formula  space group  system  method  result
Na2AgTl3S6  C2/m  +0.75% biaxial strain in the (001) plane  HSE06  maximum distance from Na to its first-shell neighbors 2.954 Å; strain along the (001) plane normal -0.512 %
Sn₂CdNa₆  C2/m  pressure: 6 GPa  r2SCAN  maximum distance from Na to its first-shell neighbors 3.706 Å; ΔV/V -19.61 %
Ti₄Bi₂NaCsO₁₂  Amm2  under biaxial strain of -1.5% in the (001) plane  HSE06  maximum distance from Na to its first-shell neighbors 2.603 Å; strain along the (001) plane normal 1.781 %
BiMn₂Na₃O₆  C2/m  pressure: 15 GPa  HSE06  maximum distance from Na to its first-shell neighbors 2.451 Å; ΔV/V -12.02 %